Calculated properties

compound & symmetry & functional & ratio of the second-largest to the largest principal plasma energy \\
\hline
hexagonal ScAlB4 & P6/mmm & DFT (r2SCAN) & 0.72 \\